Simulation summary

SrPbTi2O6 (P4/mmm), +2% biaxial strain in (001), no Poisson relaxation; HSE03; computed smallest direct gap 3.112 eV